Simulation summary

## Sr4PaN4 (#12)
r2SCAN+rVV10 results
effective electron mass in the b direction: 1.3 m_0
electron effective mass m_e* along the c direction: 11 m_0

## Cs2AgF6 (#139)
r2SCAN results
in-plane (ab) electron effective mass: 4.4 m_0
electron effective mass m_e* along the c direction: 36 m_0

## Ba5TaN4F2 (Amm2)
r2SCAN results
electron effective mass m_e* along the c direction: 1.1 m_0
effective electron mass in the b direction: 1.3 m_0
electron effective mass m_e* along the a direction: 2.4 m_0

## K5UO6 (C2/m)
r2SCAN results
electron effective mass m_e* along the a direction: 25 m_0